compound & system & functional & remark & result \\
\hline
clean amorphous HfO$_{2}$ & reaction [C6H5N]H* + Ru(EtCp)2 → [C6H5N]Ru(EtCp)* + EtCpH (Ru(EtCp)2 = bis(ethylcyclopentadienyl)ruthenium) at a full inhibitor layer of aniline (bound by aniline → C6H6N* + H*; 1.7 per nm²), 1.19 nm² cell, gas at 10 Pa & transition-state theory on rev-vdW-DF2//r2SCAN+rVV10 & not checked against measurements; one patch of a glass that a learned potential made; with estimated vibrations & log10(k_−1/s⁻¹) for the reverse step at 250 °C 4.4; log10 of the probability of reaction per gas-surface collision at 250 °C -28.0 \\
bare C54-TiSi2(001) & H2O adsorbed on a full inhibitor layer of butanethiol (bound by BuSH → C4H9S* + H*; 5.1 per nm²), 1.57 nm² cell & rev-vdW-DF2//r2SCAN+rVV10 & r2SCAN+rVV10 missed its lab check on layers' densities and losses; the slab has a lower form & E$_{ads}$ of the molecule (negative = bound) -0.17 eV \\
bare Ru(0001) surface & reaction [C6H6N]* + CoCp2 → C5H5* + [C6H6N]Co(C5H5)* (CoCp2 = bis(cyclopentadienyl)cobalt) at a full inhibitor layer of aniline (bound by aniline → C6H6N* + ½ H2; 1.9 per nm²), 1.57 nm² cell, gas at 10 Pa & transition-state theory on rev-vdW-DF2//r2SCAN+rVV10 & not checked against measurements; the product can fall back, so it assumes a further step that takes 1 s; with estimated vibrations & log10(net TOF / s⁻¹) at 150 °C, without competing reactions -4.8; log10(net TOF / s⁻¹) at 250 °C, without competing reactions -6.7; log10(net TOF / s⁻¹) at 350 °C, without competing reactions -8.0 \\
bare Rh(111) surface & reaction [C6H6N]* + Ru(tmm)(CO)3 → [C6H6N]Ru(tmm)(CO)2* + CO (Ru(tmm)(CO)3 = tricarbonyl(trimethylenemethane)ruthenium) at a full inhibitor layer of aniline (bound by aniline → C6H6N* + ½ H2; 3.0 per nm²), less one molecule per cell,, 0.99 nm² cell & r2SCAN+rVV10 & not checked against measurements; from a constrained structure, not a true saddle; r2SCAN+rVV10's magnetism here may be an artefact & ΔE$_{TS}$ (vs. separated reactants) -0.45 eV; activation barrier relative to the adsorbed state 0.39 eV \\
amorphous Ta2O5 with 4.7 OH per nm², carrying the product of Mo(cht)(CO)3 → Mo(cht)(CO)2* + CO & reaction Mo(cht)(CO)2* + H2 → Mo(cht)(CO)(H2)* + CO, 1.27 nm² cell & optB88-vdW//r2SCAN+rVV10 & not checked against measurements; one patch of a glass that a learned potential made; the ligand could probably leave far faster unaided; the slab has a lower form & activation barrier relative to the adsorbed state 1.78 eV; ΔE$_{TS}$ (vs. separated reactants) 1.65 eV \\
α-cristobalite SiO2(101) with 4.9 single silanols per nm² & reaction O-H* + HfCl4 → O-HfCl3* + HCl at a full inhibitor layer of (dimethylamino)trimethylsilane (bound by SiMe3(NMe2) + H* → SiC3H9* + C2H7N; 2.5 per nm²), 1.63 nm² cell, gas at 10 Pa & transition-state theory on HSE06-D3(BJ)//r2SCAN+rVV10 & not checked against measurements; from a constrained structure, not a true saddle; the true top may be higher; with estimated vibrations & log10(k_−1/s⁻¹) for the reverse step at 250 °C 12.3 \\
NH-functionalized TiN(111) with all sites of the next N plane taken by NH & MoF6 adsorbed, 0.93 nm² cell & r2SCAN+rVV10 & crowded by its periodic images; the adsorbed molecule is an ion & Δμ per cell on adsorption (positive for positive end outward) -1.65 e Å; work-function shift on adsorption 3.21 eV; ΔE$_{ZPE}$ of adsorption -0.02 eV; adsorption entropy ΔS$_{ads}$ at 250 °C and 1 bar, harmonic approximation -135 J/(mol K) \\
OH-terminated a-MoO$_{3}$ (4.1 OH/nm²) as a model for molybdenum native oxide & reaction O-H* + Ru(EtCp)2 → O-Ru(EtCp)* + EtCpH (Ru(EtCp)2 = bis(ethylcyclopentadienyl)ruthenium) at a full inhibitor layer of aniline (bound by aniline + OH* → C6H6N* + H2O; 2.7 per nm²), less one molecule per cell,, 1.46 nm² cell & r2SCAN+rVV10 & an unconfirmed saddle; one patch of a glass that a learned potential made & transition-state H–C distance (reacting atoms) 2.28 Å; transition-state Ru–O distance (reacting atoms) 3.20 Å; transition-state O–H distance (reacting atoms) 1.46 Å; shortest of the 5 reacting Ru–C distances at the transition state 2.19 Å; d(Ru–C)_TS, longest of 5 reacting pairs 2.22 Å \\
disordered RuO2 layer on Ru(0001), with 3.8 OH per nm² (a model of ruthenium's native oxide) & reaction O-H* + Ti(NMe2)4 → O-Ti(NMe2)3* + HNMe2 (Ti(NMe2)4 = tetrakis(dimethylamido)titanium), 1.57 nm² cell, gas at 10 Pa & transition-state theory on optB88-vdW//r2SCAN+rVV10 & r2SCAN+rVV10 missed its lab check on sticking probabilities; a structure isn't fully relaxed; includes a change of the surface's moments; includes a rearrangement of the surface; its electronic state is in doubt; one patch of a glass that a learned potential made & Arrhenius activation energy of the reaction from the adsorbed state at 250 °C 0.39 eV; common logarithm of the forward reaction rate coefficient (per second, from the adsorbed state) at 250 °C 8.6 \\
bare Cu(111) surface & reaction [C4H9S]* + Ru(dmpd)2 → dmpd* + [C4H9S]Ru(dmpd) (Ru(dmpd)2 = bis(2,4-dimethylpentadienyl)ruthenium) at a full inhibitor layer of butanethiol (bound by BuSH → C4H9S* + ½ H2; 6.1 per nm²), less one molecule per cell,, 1.48 nm² cell, gas at 10 Pa & transition-state theory on optB88-vdW//r2SCAN+rVV10 & not checked against measurements; an inhibitor lifts off the surface, over an unknown barrier; from a constrained structure, not a true saddle; the final products' energy is unknown; with estimated vibrations & log10(net TOF / s⁻¹) at 150 °C, without competing reactions -45.8; log10(net TOF / s⁻¹) at 250 °C, without competing reactions -37.2; log10(net TOF / s⁻¹) at 350 °C, without competing reactions -31.3 \\
bare Si(100), with buckled dimers (p(2×2)) versus amorphous Si3N4 with 4.3 NH2 and 4.3 NH per nm² & initial uptake of SiCl4 with no inhibitor, precursor at 10 Pa & transition-state theory on r2SCAN+rVV10 (no better than guessing on published processes) & this method missed its lab check on sticking probabilities; first steps on ideal surfaces, not a film's selectivity; one patch of a glass that a learned potential made; the slab has a lower form; this approach missed its lab check on selectivity; uptake on Si3N4 may be too low; uptake on bare Si may be too low & log10 of the uptake-rate selectivity for bare Si over Si$_{3}$N$_{4}$ at 400 °C -0.5; log10 of the uptake-rate selectivity for bare Si over Si$_{3}$N$_{4}$ at 500 °C -0.3; log10 of the uptake-rate selectivity for bare Si over Si$_{3}$N$_{4}$ at 600 °C -0.3 \\
Si(100)-(2×1), with one H on each dimer atom, carrying the product of Mo(cht)(CO)3 → Mo(cht)(CO)2* + CO & reaction Mo(cht)(CO)2* + H2 → MoH(CO)2(cht·H)* (and then MoC9H10O2 leaves to the gas), 1.18 nm² cell, gas at 10 Pa & transition-state theory on r2SCAN+rVV10 & not checked against measurements; with estimated vibrations & Arrhenius activation energy of the reaction from the adsorbed state at 250 °C 1.13 eV; log10 of the pre-exponential factor for the reaction from the adsorbed state in s⁻¹ at 250 °C 11.0; common logarithm of the forward reaction rate coefficient (per second, from the adsorbed state) at 250 °C 0.1; log10(k_−1/s⁻¹) for the reverse step at 250 °C 9.0; log10 of the probability of reaction per gas-surface collision at 250 °C -12.4 \\
bare cubic-phase TaN(100) with a distortion & reaction [C2H3O2]* + MoO2Cl2 → Cl* + [C2H3O2]MoO2Cl* at a full inhibitor layer of acetic acid (bound by AcOH → C2H3O2* + ½ H2; 5.2 per nm²), 1.54 nm² cell, gas at 10 Pa & transition-state theory on rev-vdW-DF2//r2SCAN+rVV10 & not checked against measurements; an unconfirmed saddle; in the adsorbed product the ligand only bridges to the surface; its electronic state is in doubt; the adsorbed precursor is ionized, so this holds only at about one per cell; the ideal slab's distortion is peculiar to this cell; the product can fall back, so it assumes a further step that takes 1 s; with estimated vibrations & log10(net TOF / s⁻¹) at 250 °C, without competing reactions -12.1; log10(net TOF / s⁻¹) at 400 °C, without competing reactions -12.8; log10(net TOF / s⁻¹) at 550 °C, without competing reactions -13.1 \\
amorphous InGaZnO4 with 6.9 OH per nm² & MoOCl4 adsorbed, 1.16 nm² cell & transition-state theory on r2SCAN+rVV10 & not checked against measurements; includes a rearrangement of the surface; one patch of a glass that a learned potential made; the adsorbed molecule has a nearly broken bond; the slab has a lower form & Arrhenius desorption activation energy of the intact molecule at 250 °C 2.54 eV; log10 of the prefactor of molecular desorption in s⁻¹ at 250 °C 17.7; decadic logarithm of the molecular desorption rate constant in s⁻¹ at 150 °C -12.6; decadic logarithm of the molecular desorption rate constant in s⁻¹ at 250 °C -6.8; decadic logarithm of the molecular desorption rate constant in s⁻¹ at 350 °C -2.9; decadic logarithm of the molecular desorption rate constant in s⁻¹ at 450 °C 0.0 \\
bare W(110) surface & tricarbonyl(trimethylenemethane)ruthenium adsorbed on a full inhibitor layer of butanethiol (bound by BuSH → C4H9S* + ½ H2; 6.1 per nm²), 1.48 nm² cell & optB88-vdW//r2SCAN+rVV10 & not checked against measurements & E$_{ads}$ of the molecule (negative = bound) -0.42 eV \\
GaN(0001) fully covered by OH and H$_{2}$O in a 3:1 ratio, one per top Ga site & reaction O-H* + Ru(tmm)(CO)3 → O-Ru(CO)3(tmm·H)* (Ru(tmm)(CO)3 = tricarbonyl(trimethylenemethane)ruthenium), 1.05 nm² cell, gas at 10 Pa & transition-state theory on HSE06-D3(BJ)//r2SCAN+rVV10 & r2SCAN+rVV10 missed its lab check on sticking probabilities; other bonds change too; the polar slab has an unscreened field; the slab has a lower form; with estimated vibrations & Arrhenius activation energy of the reaction from the adsorbed state at 250 °C 1.26 eV; common logarithm of the forward reaction rate coefficient (per second, from the adsorbed state) at 250 °C -0.1; base-10 logarithm of the per-site forward rate in s⁻¹ at 250 °C, assuming no reverse reaction -8.9 \\
a-Si$_{3}$N$_{4}$ with 4.3 F/nm² and 4.3 NH/nm² & reaction F* + Hf(OtBu)4 → OtBu* + HfF(OtBu)3 (Hf(OtBu)4 = tetrakis(tert-butoxo)hafnium), 1.16 nm² cell & r2SCAN+rVV10 & its edge-sharing tetrahedra may be unusually reactive; one patch of a glass that a learned potential made; the slab has a lower form & O–Si bond length of the newly formed bond in the product 1.61 Å \\
clean CoSi$_{2}$(111) whose top three atomic planes are Si, Co and Si, in that order & reaction [C5H14NSi]* + Ru(tmm)(CO)3 → [C5H14NSi]Ru(tmm)(CO)2* + CO (Ru(tmm)(CO)3 = tricarbonyl(trimethylenemethane)ruthenium) at a full inhibitor layer of (dimethylamino)trimethylsilane (bound by SiMe3(NMe2) → SiC5H14N* + H*; 2.7 per nm²), 1.10 nm² cell & rev-vdW-DF2//r2SCAN+rVV10 & not checked against measurements; from a constrained structure, not a true saddle & ΔE$_{TS}$ (vs. separated reactants) 3.19 eV; activation barrier relative to the adsorbed state 3.62 eV \\
Si$_{0.5}$Ge$_{0.5}$(100) with OH on the Si end and H on the Ge end of each dimer, placed on alternate sides of the row & reaction Mo(CO)6 → Mo(CO)5* + CO, 1.22 nm² cell & ωB97M-V//r2SCAN+rVV10 & r2SCAN+rVV10 missed its lab check on barriers; one random arrangement of the alloy & activation barrier relative to the adsorbed state 1.34 eV; ΔE$_{TS}$ (vs. separated reactants) 0.66 eV \\
2×1-reconstructed Ge(100) with both atoms of each dimer terminated by one H apiece & reaction Ge-H* + HfCl4 → Ge-Cl* + HfHCl3, 1.28 nm² cell, gas at 10 Pa & transition-state theory on rev-vdW-DF2//r2SCAN+rVV10 & not checked against measurements & Arrhenius desorption energy E$_{des}$ of the gaseous product, T = 250 °C 0.56 eV; log10 of the desorption rate constant of the gaseous product in s⁻¹ at 250 °C 12.0 \\
amorphous Al2O3 with 7.2 OH per nm², carrying the product of O-H* + RuCpEt(CO)2 → O-RuEt(CO)2* + CpH & H2 adsorbed, 1.11 nm² cell, gas at 10 Pa & transition-state theory on HSE06-D3(BJ)//r2SCAN+rVV10 & not checked against measurements; one patch of a glass that a learned potential made; the precursor's own reaction is doubtful; the slab has a lower form & common logarithm of the fraction of sites occupied by the intact molecule at equilibrium at 250 °C, disregarding reactions -7.4 \\
hydroxylated rutile SnO$_{2}$(110) (4.7 terminal and 4.7 bridging OH per nm²) & reaction O-H* + RuCp2 → O-Ru(C5H5)* + CpH (RuCp2 = bis(cyclopentadienyl)ruthenium), 1.29 nm² cell, gas at 10 Pa & transition-state theory on optB88-vdW//r2SCAN+rVV10 & not checked against measurements; other bonds change too; sensitive to the slab's thickness & Arrhenius desorption energy E$_{des}$ of the gaseous product, T = 250 °C 1.16 eV; log10 of the desorption rate constant of the gaseous product in s⁻¹ at 250 °C 7.0 \\
fully OH-covered 4H-SiC(0001) with one OH on each top Si site & reaction Ru(dmbd)(CO)3 → Ru(dmbd)(CO)2* + CO (Ru(dmbd)(CO)3 = tricarbonyl(2,3-dimethylbutadiene)ruthenium), 0.98 nm² cell, gas at 10 Pa & transition-state theory on HSE06-D3(BJ)//r2SCAN+rVV10 & r2SCAN+rVV10 missed its lab check on sticking probabilities; from a constrained structure, not a true saddle; on the hexagonally stacked one of this polytype's two terraces; with estimated vibrations & log10(net TOF / s⁻¹) at 150 °C, without competing reactions -21.9; log10(net TOF / s⁻¹) at 250 °C, without competing reactions -18.3; log10(net TOF / s⁻¹) at 350 °C, without competing reactions -15.8; log10(net TOF / s⁻¹) at 450 °C, without competing reactions -14.0 \\
bare Mo(110) surface & reaction MoO2Cl2 → MoOCl2* + O* at a full inhibitor layer of octylphosphonic acid (bound by OctPO3H2 → PC8H18O3* + ½ H2; 5.9 per nm²), 1.54 nm² cell, gas at 10 Pa & transition-state theory on rev-vdW-DF2//r2SCAN+rVV10 & not checked against measurements; a structure isn't fully relaxed; from a constrained structure, not a true saddle; the inhibitors move aside, over an unknown barrier; with estimated vibrations & Arrhenius activation energy of the reaction from the adsorbed state at 400 °C 4.33 eV; common logarithm of the forward reaction rate coefficient (per second, from the adsorbed state) at 400 °C -20.9; log10 of the probability of reaction per gas-surface collision at 400 °C -34.5 \\